Calculated properties

At the DFT (r2SCAN) level, an H atom (of a hydroxyl; nearest O at 0.980 and 1.89 Å; its O has Ga at 1.92 Å (which has 4 O), Zn at 1.98 Å (4 O)) at interstitial H (charge -1; as a hydroxyl; nearest metals Zn at 2.4 Å, Ga at 2.4 Å, Ga at 2.6 Å, Ga at 2.8 Å and Zn at 3.1 Å) in a-InGaZnO (In:Ga:Zn = 1:3:6) (remark: such values missed their lab check, which had only other elements; a learned potential made the glass; metals trap two of the electrons, and in HSE06 such forms are almost never as stable as charge +1) shows a ²H NMR quadrupolar coupling parameter C_Q of 0.246 MHz and a ηQ of 0.06.

At the rev-vdW-DF2 level, the formation of Rh(CO)2* and CH2CHCH2* from Rh(CH2CHCH2)(CO)2* on the Al/Rh-terminated (110) facet of RhAl already carrying 15.8 Rh adatoms per nm² (1.01 nm² cell) (remark: this method missed its lab check on clean surfaces' barriers; the saddle is mainly another motion than the bond's breaking) shows a transition-state energy relative to the gas-phase reactant of -2.40 eV.